| Compound | Space group | Case | Functional | Remark | Result | experiment |
|---|---|---|---|---|---|---|
| tetragonal Ni1 Ta1 | #123 | - | rMS-RPBEl | - | volume 14.0 Å³ per atom | - |
| rhombohedral Ba1 F6 Sn1 | #166 | - | SevenNet-l3i5 (machine-learned potential) | - | volume 15.9 Å³ per atom | - |
| tetragonal Al1 Mo1 Rh2 | #123 | - | RPA@r2SCAN | - | formation energy -0.62 eV per atom | - |
| L10 FePt | P4/mmm | - | PBEsol | - | lattice constant a 2.685 Å; lattice constant c 3.718 Å; density 15.54 g/cm³; mean distance to the nearest neighbour 2.657 Å; mean distance from Fe to its 12 nearest neighbours 2.667 Å | a = 2.72, c = 3.72 Å (tetragonal, primitive tetragonal cell, X-ray powder diffraction); FePt (tetraferroplatinum, P4/mmm): density = 15.07 g/cm³ |
| rhombohedral Ga1 Ir1 Sr2 | #160 | - | HSE06 | - | volume 33.0 Å³ per atom | - |
| rhombohedral Mg1 Sr1 Te2 | #166 | - | BLYP | doubtful: it includes the strain energy of another functional's geometry | formation energy -1.33 eV per atom | - |
| Mg4RhPd2Au | R-3m | +2% uniaxial strain along [0001] | r2SCAN | - | lattice constant a 4.448 Å; lattice constant c 22.36 Å; density 7.932 g/cm³; mean distance to the nearest neighbour 2.715 Å; shortest distance from Rh to its first shell of neighbours 2.710 Å; longest distance from Rh to its first shell of neighbours 2.717 Å | - |
| NiCuAl | Cmcm | +1.2% biaxial strain in the (010) plane | r2SCAN | - | lowest optical phonon at the zone centre (negative if imaginary) 80.79 cm⁻¹ | - |
| orthorhombic As1 P1 Ru1 | #31 | +3% isotropic strain within the (001) plane | BEEF-vdW | - | computed smallest direct gap 0.788 eV | - |
| Cd2Mg2SeS3 | C2 | - | HISS | - | computed band gap 3.51 eV | - |
| monoclinic Al1 Ga1 In1 Sb3 | #9 | - | PBE0 | - | computed smallest direct gap 1.524 eV | - |
| In2Ga2PAs3 | R3m | at 1 GPa | HSEsol | - | computed smallest direct gap 0.556 eV | - |